* Ag₂ZnF₅ in Cmcm: SevenNet-l3i5 (machine-learned potential) cell volume per atom 16.4 Å3/atom
* Mg₂Cd₃S₄Se in R3m: PBEsol cell volume per atom 24.5 Å3/atom
* Cu₄ZnAl in C2/m: r²SCAN cell volume per atom 12.2 Å3/atom
* VP2S6 in R3: rVV10 cell volume per atom 21.5 Å3/atom
* CdHgSeTe in R3m: r²SCAN cell volume per atom 32.3 Å3/atom
* GaAl₂N₃ in Cc: MACE-MPA-0+D3(BJ) (machine-learned potential) cell volume per atom 10.8 Å3/atom
* CdHgZn₂Te₄ in I-4: r²SCAN cell volume per atom 31.5 Å3/atom
* SnPtO4 in I41md: HSE06 cell volume per atom 11.4 Å3/atom
* Ti₂Pd₃Au₄ in C2/m: HSE12 cell volume per atom 15.9 Å3/atom
* Na₃LiMn₂Br₄Cl₄ in Pm: r²SCAN cell volume per atom 25.3 Å3/atom
* ZrTi₂C₃ in I4/mmm: PBEsol cell volume per atom 10.9 Å3/atom
* TiAl3Cu in Cm: EAM (force field) cell volume per atom 16.1 Å3/atom